Calculated properties

Q: What does r2SCAN+rVV10 on rescaled r2SCAN geometries give for interstitial Cl in Ni3Al [Pm-3m] (under 1 bar each of HCl and H2, if no compound forms) (remark: not checked against measurements; run without spin, though r2SCAN would give the crystal moments; the small cell strains the interstitial, raising its energy)?
A: The common logarithm of the equilibrium Cl-to-host atom ratio in solid solution at 100 °C is -72.4, the common logarithm of the equilibrium Cl-to-host atom ratio in solid solution at 400 °C is -42.4 and the common logarithm of the equilibrium Cl-to-host atom ratio in solid solution at 800 °C is -28.3.

Q: What does RPBE on rescaled r2SCAN geometries give for interstitial Cl in Al3Sc [Pm-3m, No. 221] (p(HCl) = p(H2) = 1 bar, assuming no compound formation) (remark: not checked against measurements)?
A: The common logarithm of the equilibrium Cl-to-host atom ratio in solid solution at 100 °C is -62.2, the common logarithm of the equilibrium Cl-to-host atom ratio in solid solution at 400 °C is -36.2 and the common logarithm of the equilibrium Cl-to-host atom ratio in solid solution at 800 °C is -24.1.